Calculated properties

compound; space group; case; theory; remark; result
interstitial H in amorphous In-Ga-Zn oxide (In:Ga:Zn = 3:2:1); -; charge +1, as a hydroxyl whose O is bonded to Ga at 1.87 Å, In at 2.07 Å, with the next O 1.58 Å from H; DFT-r2SCAN; "a learned potential made the glass; this method's wavenumbers just missed their lab check"; "harmonic O-H stretch wavenumber 2671 cm-1; O-H bond length 1.019 Å; Bader charge of H 0.64 e"
Sn₂Au₂Sr; P4/nmm; at the r2SCAN equilibrium geometry; r2SCAN + spin-orbit coupling + Boltzmann transport with a constant mean free path; the same calculation in r2SCAN missed its lab check; "apparent carrier density from the size of the mean Hall coefficient at 295 K 2.57 ×10²² cm⁻³; Hall mobility at 295 K per nm of mean free path 1.47 cm²/(V s)"